Simulation summary

monoclinic C16H6S6 (space group No. 15), external pressure of 1 GPa by r2SCAN+D3(BJ) -> maximum distance from H to its first-shell neighbors 1.081 Å, volumetric change -5.848 %
triclinic C20H10N4O2 (space group No. 2), external pressure of 1 GPa by r2SCAN+D3(BJ) -> maximum distance from H to its first-shell neighbors 1.084 Å, volumetric change -5.235 %
monoclinic C4H3N3 (space group No. 7), +1.5% axial strain in the [001] direction by HSE06+D3 -> maximum distance from H to its first-shell neighbors 1.077 Å, average transverse strain -0.508 %
orthorhombic C6H11AuCl2S3 (space group No. 19) by HSE06+D3 -> maximum distance from H to its first-shell neighbors 1.095 Å
triclinic C22H4F8O2 (space group No. 2), external pressure of 6 GPa by r2SCAN+D3(BJ) -> maximum distance from H to its first-shell neighbors 1.079 Å, volumetric change -17.35 %
orthorhombic C2H6Cl5SeTa (space group No. 36), external pressure of 0.5 GPa by HSE06+D3 -> maximum distance from H to its first-shell neighbors 1.087 Å, volumetric change -5.474 %
C10H10Cl2HgN6O2 (space group P-1), at 4.5 GPa by r2SCAN+D3(BJ) -> maximum distance from H to its first-shell neighbors 1.081 Å, volumetric change -15.45 %
triclinic C4H5NO4S (space group No. 2), biaxial ε∥ = +2%, (100) plane by r2SCAN+D3(BJ) -> maximum distance from H to its first-shell neighbors 1.092 Å, strain perpendicular to the (100) plane -2.206 %
triclinic C5H9NO6S (space group No. 2), +1.5% axial strain in the [001] direction by HSE06+D3 -> maximum distance from H to its first-shell neighbors 1.339 Å, average transverse strain -0.265 %
triclinic C18H12Br4 (space group No. 2), biaxial ε∥ = -1.2%, (001) plane by HSE06+D3 -> maximum distance from H to its first-shell neighbors 1.087 Å
triclinic C12H14Cl2N2O8 (space group No. 2) by HSE06+D3 -> maximum distance from H to its first-shell neighbors 1.087 Å
triclinic C16H8N2 (space group No. 2), external pressure of 1 GPa by r2SCAN+D3(BJ) -> maximum distance from H to its first-shell neighbors 1.082 Å
triclinic C14H6Mn2O6 (space group No. 2), external pressure of 1.5 GPa by HSE06+D3 -> maximum distance from H to its first-shell neighbors 1.077 Å, volumetric change -9.751 %
triclinic C16H22N2O4S (space group No. 1), external pressure of 2 GPa by rVV10 -> maximum distance from H to its first-shell neighbors 1.099 Å, volumetric change -10.34 %
monoclinic CH7N7O4 (space group No. 7), external pressure of 1 GPa by r2SCAN+D3(BJ) -> maximum distance from H to its first-shell neighbors 1.017 Å, volumetric change -4.705 %
monoclinic C30H18 (space group No. 15), external pressure of 8 GPa by HSE06+D3 -> maximum distance from H to its first-shell neighbors 1.079 Å, volumetric change -23.85 %
monoclinic C18H8N4O2 (space group No. 12), external pressure of 2 GPa by r2SCAN+D3(BJ) -> maximum distance from H to its first-shell neighbors 1.082 Å, volumetric change -8.552 %
α-tetrathiafulvalene (C6H4S4) (space group P21/c), +0.5% biaxial strain in the (001) plane by r2SCAN+D3(BJ) -> maximum distance from H to its first-shell neighbors 1.081 Å